{"compound": "a-HfO2 slab with 6.7 surface OH per nm²", "system": "reaction O-H* + Hf(NMe2)4 → O-Hf(NMe2)3* + HNMe2 (Hf(NMe2)4 = tetrakis(dimethylamido)hafnium) at a full inhibitor layer of phenylphosphonic acid (bound by PhPO3H2 + OH* → PC6H5O3* + H* + H2O; 3.3 per nm²), A = 1.19 nm² per cell", "method": "rev-vdW-DF2//r2SCAN+rVV10", "remark": "not checked against measurements; a surface atom is drawn up, over an unknown barrier; one patch of a glass that a learned potential made", "reaction energy (from the separated reactants to the adsorbed products) [eV]": 1.11, "reaction energy (from the separated reactants to the separated products) [eV]": 0.52}